Calculated properties

MgSrO2 (No. 152); SevenNet-0 (machine-learned potential); bulk modulus 83 GPa